First-principles data

ZrTiSi$_2$O$_8$ [I$\bar{4}$m2, No. 119] by HSEsol => E$_{mix}$ (ref. ZrSiO$_4$ and TiSiO$_4$, both I41/amd) 25.24 meV per atom